DFT results

Q: What does LDA (VWN) give for NpO2 (Fm-3m)?
A: The largest spin moment on one atom is 2.820 μB.

Task: estimate the r²SCAN result for a scandium atom occupying a zirconium lattice site in ZrGe$_{2}$O$_{6}$ (C2/c) (1 out of 4) (remark: doubtful: the cell may not be fully relaxed).
Answer: largest spin moment on one atom 0.255 μB

Task: estimate the r2SCAN+rVV10 result for a two-dimensional crystal of CrI$_{3}$ (R$\bar{3}$) (2-layer slab).
Answer: largest spin moment on one atom 3.171 μB

Task: estimate the B1WC result for a lithium atom occupying a magnesium lattice site in CsKMgPb (P2$_{1}$/m) (1 out of 8) (remark: doubtful: the result may have an error that comes from the set-up or the analysis).
Answer: largest spin moment on one atom 0.146 μB

Q: What does HLE17 give for a sheet of CrSeI (Pmmn) (3 layers)?
A: The largest spin moment on one atom is 3.604 μB.

Task: estimate the GGA-PBEsol result for the (11-20) surface of La2ZnCrO6 (R-3) (11.1 Å film).
Answer: largest spin moment on one atom 2.086 μB

Q: What does rMS-RPBEl give for the (11$\bar{2}$0) surface plane of RbCrF$_{6}$ (R$\bar{3}$) (film 3.8 angstroms in thickness)?
A: The largest spin moment on one atom is 0.962 μB.

Task: estimate the r²SCAN result for Ba$_{3}$VO$_{5}$ (I4/mcm).
Answer: largest spin moment on one atom 0.758 μB

Q: What does HSE give for the (010) surface plane of LiFeAl$_{2}$O$_{6}$ (C2/m) (film 12.6 angstroms in thickness) (remark: not the ground state)?
A: The largest spin moment on one atom is 2.845 μB.

Q: What does r²SCAN give for ScZnCrO$_{4}$ (Imma)?
A: The largest spin moment on one atom is 2.544 μB.

Task: estimate the HSE result for an antimony atom occupying a tellurium lattice site (6-fold site) in La$_{2}$Te$_{3}$MoO$_{12}$ (Pnma) (1 out of 12) (remark: doubtful: differences from other cells or methods may come from unequal k-meshes, smearings or other settings).
Answer: largest spin moment on one atom 0.164 μB

Task: estimate the SOGGA11 result for NdSb$_{2}$O$_{4}$I (P4/mmm).
Answer: largest spin moment on one atom 2.850 μB